{"compound": "amorphous In-Ga oxide (In:Ga = 2:1)", "system": "In atom (neighbours O at 2.07, 2.10, 2.18, 2.24 and 2.26 Å; nearest metal Ga at 3.08 Å; 3.68 Å from the defect) at interstitial H (charge +1; as a hydroxyl; nearest metals Ga at 2.3 Å, Ga at 2.5 Å, In at 2.7 Å, In at 3.1 Å and In at 3.3 Å)", "method": "LAK on r2SCAN geometries", "remark": "such values missed their lab check, which had only other elements; a learned potential made the glass; includes a lasting rearrangement of the glass", "¹¹⁵In NMR quadrupolar coupling parameter C_Q [MHz]": 166, "electric field gradient asymmetry parameter": 0.36}
{"compound": "underdense amorphous InGaZnO4 of density 4.75 g/cm³", "system": "In atom (bonded to 6 O; 2.71 Å from the defect) at an O vacancy holding two H (charge +2; as one H on metal and a hydroxyl; the missing O was bonded to 1 In, 1 Ga and 1 Zn; nearest metals Ga at 1.8 Å, In at 2.1 Å, Zn at 2.6 Å, Ga at 3.1 Å and Zn at 3.8 Å)", "method": "LAK on r2SCAN geometries", "remark": "such values missed their lab check, which had only other elements; a learned potential made the glass", "¹¹⁵In NMR quadrupolar coupling parameter C_Q [MHz]": -229}
{"compound": "non-crystalline In–Ga–Zn oxide with [In]:[Ga]:[Zn] = 1:1:2", "system": "In atom (bonded to 5 O at 2.08 to 2.27 Å), defect-free, melt-quenched sample 3", "method": "LAK on r2SCAN geometries", "remark": "such values missed their lab check, which had only other elements; a learned potential made the glass", "¹¹⁵In NMR quadrupolar coupling parameter C_Q [MHz]": -106}
{"compound": "amorphous In2O3", "system": "In atom (bonded to 5 O; 3.68 Å from the defect) at interstitial H (charge +1; as a hydroxyl; nearest metals In at 2.7 Å, In at 2.8 Å, In at 3.1 Å, In at 3.2 Å and In at 3.2 Å)", "method": "HSE06 on r2SCAN geometries", "remark": "such values missed their lab check, which had only other elements; a learned potential made the glass; includes a lasting rearrangement of the glass", "¹¹⁵In NMR quadrupolar coupling parameter C_Q [MHz]": -209}
{"compound": "amorphous In-Ga-Zn oxide (In:Ga:Zn = 2:1:2)", "system": "In atom (bonded to 6 O; 3.44 Å from the defect) at an O vacancy (charge 0; the missing O was bonded to 1 In and 2 Ga; nearest metals Ga at 1.6 Å, Ga at 1.6 Å, In at 2.7 Å, Ga at 3.2 Å and Zn at 3.3 Å)", "method": "HSE06 on r2SCAN geometries", "remark": "such values missed their lab check, which had only other elements; a learned potential made the glass", "¹¹⁵In NMR quadrupolar coupling parameter C_Q [MHz]": -202}
{"compound": "amorphous In-Ga mixed oxide with a molar In-to-Ga ratio of 1:2", "system": "In atom (bonded to 5 O; 3.31 Å from the defect) at an O vacancy (charge 0; the missing O was bonded to 1 In and 2 Ga; nearest metals Ga at 1.6 Å, Ga at 1.7 Å, In at 2.2 Å, In at 3.3 Å and Ga at 3.5 Å)", "method": "LAK on r2SCAN geometries", "remark": "such values missed their lab check, which had only other elements; a learned potential made the glass", "¹¹⁵In NMR quadrupolar coupling parameter C_Q [MHz]": -179}
{"compound": "non-crystalline In–Ga–Zn oxide with [In]:[Ga]:[Zn] = 10:1:1", "system": "In atom (bonded to 6 O at 2.13 to 2.41 Å), defect-free, melt-quenched sample 3", "method": "r2SCAN with semicore states", "remark": "such values missed their lab check, which had only other elements; a learned potential made the glass; the sign means little, as η is near 1", "¹¹⁵In NMR quadrupolar coupling parameter C_Q [MHz]": -84}
{"compound": "non-crystalline In–Ga–Zn oxide with [In]:[Ga]:[Zn] = 3:1:2", "system": "In atom (bonded to 6 O at 2.05 to 2.41 Å), defect-free, melt-quenched sample 4", "method": "LAK on r2SCAN geometries", "remark": "such values missed their lab check, which had only other elements; a learned potential made the glass; the sign means little, as η is near 1", "¹¹⁵In NMR quadrupolar coupling parameter C_Q [MHz]": -304}
{"compound": "amorphous In-Ga-Zn oxide (In:Ga:Zn = 1:4:1)", "system": "In atom (bonded to 6 O; 2.67 Å from the defect) at interstitial H (charge +1; as a hydroxyl; nearest metals In at 2.5 Å, In at 2.7 Å, Ga at 3.0 Å, In at 3.2 Å and In at 3.3 Å)", "method": "LAK on r2SCAN geometries", "remark": "such values missed their lab check, which had only other elements; a learned potential made the glass", "¹¹⁵In NMR quadrupolar coupling parameter C_Q [MHz]": -159}
{"compound": "amorphous In-Ga mixed oxide with a molar In-to-Ga ratio of 3:1", "system": "In atom (bonded to 5 O; to 4 O without the defect; 3.12 Å from the defect) at interstitial H (charge +1; as a hydroxyl; nearest metals In at 2.8 Å, Ga at 2.9 Å, In at 2.9 Å, In at 3.1 Å and In at 3.1 Å)", "method": "HSE06 on r2SCAN geometries", "remark": "such values missed their lab check, which had only other elements; a learned potential made the glass; includes a lasting rearrangement of the glass; the sign means little, as η is near 1", "¹¹⁵In NMR quadrupolar coupling parameter C_Q [MHz]": -115}
{"compound": "non-crystalline In–Ga–Zn oxide with [In]:[Ga]:[Zn] = 1:2:1", "system": "In atom (bonded to 5 O at 2.05 to 2.18 Å), defect-free, melt-quenched sample 4", "method": "LAK on r2SCAN geometries", "remark": "such values missed their lab check, which had only other elements; a learned potential made the glass; the sign means little, as η is near 1", "¹¹⁵In NMR quadrupolar coupling parameter C_Q [MHz]": -102}
{"compound": "amorphous In-Zn mixed oxide with a molar In-to-Zn ratio of 2:1", "system": "In atom (bonded to 6 O; 3.38 Å from the defect) at interstitial H (charge +1; as a hydroxyl; nearest metals In at 2.4 Å, In at 2.7 Å, In at 2.8 Å, In at 2.9 Å and In at 3.3 Å)", "method": "DFT (r2SCAN)", "remark": "such values missed their lab check, which had only other elements; a learned potential made the glass", "¹¹⁵In NMR quadrupolar coupling parameter C_Q [MHz]": 324, "electric field gradient asymmetry parameter": 0.53}
{"compound": "non-crystalline In–Ga–Zn oxide with [In]:[Ga]:[Zn] = 2:2:1", "system": "In atom (bonded to 5 O; 3.11 Å from the defect) at interstitial H (charge -1; as H on metal; nearest metals Ga at 1.6 Å, In at 2.7 Å, Zn at 2.8 Å, In at 3.1 Å and Ga at 3.5 Å)", "method": "HSE06 on r2SCAN geometries", "remark": "such values missed their lab check, which had only other elements; a learned potential made the glass; usually not the lowest form at this charge; includes a lasting rearrangement of the glass", "¹¹⁵In NMR quadrupolar coupling parameter C_Q [MHz]": 169}
{"compound": "non-crystalline In–Ga–Zn oxide with [In]:[Ga]:[Zn] = 5:1:6", "system": "In atom (bonded to 5 O; 3.82 Å from the defect) at an O vacancy holding one H (charge -1; as H on metal; the missing O was bonded to 2 In and 2 Zn; nearest metals Zn at 1.8 Å, In at 2.0 Å, Zn at 2.3 Å, In at 2.7 Å and In at 3.7 Å)", "method": "DFT (r2SCAN)", "remark": "such values missed their lab check, which had only other elements; a learned potential made the glass; it may ionize in a larger cell; metals trap two of the electrons, and in HSE06 such forms are almost never as stable as charge +1", "¹¹⁵In NMR quadrupolar coupling parameter C_Q [MHz]": 208, "electric field gradient asymmetry parameter": 0.46}
{"compound": "non-crystalline In–Ga–Zn oxide with [In]:[Ga]:[Zn] = 2:1:1", "system": "In atom (with a share of the trapped electrons; neighbours O at 2.09, 2.20, 2.21 and 2.30 Å; nearest metal In at 2.90 Å; 2.8 Å from the defect) at an O vacancy holding one H (charge -1; as H on metal; the missing O was bonded to 3 In and 1 Zn; nearest metals Zn at 1.9 Å, In at 2.2 Å, In at 2.2 Å, In at 2.8 Å and Zn at 3.5 Å)", "method": "DFT (r2SCAN)", "remark": "such values missed their lab check, which had only other elements; a learned potential made the glass; it may ionize in a larger cell; metals trap two of the electrons, and in HSE06 such forms are almost never as stable as charge +1", "¹¹⁵In NMR quadrupolar coupling parameter C_Q [MHz]": 368, "electric field gradient asymmetry parameter": 0.18}
{"compound": "amorphous In-Ga-Zn oxide (In:Ga:Zn = 3:2:1)", "system": "In atom (bonded to 6 O at 2.11 to 2.39 Å), defect-free, quenched sample 1", "method": "HSE06 on r2SCAN geometries", "remark": "such values missed their lab check, which had only other elements; a learned potential made the glass", "¹¹⁵In NMR quadrupolar coupling parameter C_Q [MHz]": 175}